Calculated properties

* MnF6 [P-1]: G0W0 from HSE06 spin-conserving Eg^dir (G0W0/HSE06) 3.85 eV, exchange splitting of the conduction band minimum from G0W0 on top of HSE06 1.49 eV, G₀W₀(HSE06) fundamental gap 3.79 eV, energy separation between spin-up and spin-down valence band maxima from one-shot GW on HSE06 0.33 eV
* copper(III) oxide [R-3c]: G0W0 from HSE06 spin-conserving Eg^dir (G0W0/HSE06) 2.38 eV, exchange splitting of the conduction band minimum from G0W0 on top of HSE06 0.00 eV, G₀W₀(HSE06) fundamental gap 2.31 eV, energy separation between spin-up and spin-down valence band maxima from one-shot GW on HSE06 0.00 eV
* Cu2Cd3O5 [C2/c]: G0W0 from HSE06 spin-conserving Eg^dir (G0W0/HSE06) 1.64 eV, exchange splitting of the conduction band minimum from G0W0 on top of HSE06 0.18 eV, G₀W₀(HSE06) fundamental gap 1.46 eV, energy separation between spin-up and spin-down valence band maxima from one-shot GW on HSE06 0.64 eV
* V3MoO6 [R3]: G0W0 from HSE06 spin-conserving Eg^dir (G0W0/HSE06) 2.12 eV, exchange splitting of the conduction band minimum from G0W0 on top of HSE06 0.00 eV, G₀W₀(HSE06) fundamental gap 2.07 eV, energy separation between spin-up and spin-down valence band maxima from one-shot GW on HSE06 0.00 eV
* LiCuO2 [R-3m]: G0W0 from HSE06 spin-conserving Eg^dir (G0W0/HSE06) 3.21 eV, exchange splitting of the conduction band minimum from G0W0 on top of HSE06 0.00 eV, G₀W₀(HSE06) fundamental gap 3.01 eV, energy separation between spin-up and spin-down valence band maxima from one-shot GW on HSE06 0.00 eV
* FeV(BO3)2 [P312]: G0W0 from HSE06 spin-conserving Eg^dir (G0W0/HSE06) 3.38 eV, exchange splitting of the conduction band minimum from G0W0 on top of HSE06 1.66 eV, G₀W₀(HSE06) fundamental gap 3.31 eV, energy separation between spin-up and spin-down valence band maxima from one-shot GW on HSE06 1.44 eV
* In3MoO6 [P1]: G0W0 from HSE06 spin-conserving Eg^dir (G0W0/HSE06) 1.48 eV, exchange splitting of the conduction band minimum from G0W0 on top of HSE06 0.00 eV, G₀W₀(HSE06) fundamental gap 1.41 eV, energy separation between spin-up and spin-down valence band maxima from one-shot GW on HSE06 0.00 eV